First-principles data

EAM (force field) run on Pt4Cu5Al [P-1] finished: lowest zone-center optical phonon frequency (negative if imaginary) = 74.06 cm-1